First-principles data

FeZnLiO$_{3}$ in C2, no. 5 / LDA / net spin moment: 0.0 Bohr magnetons per atom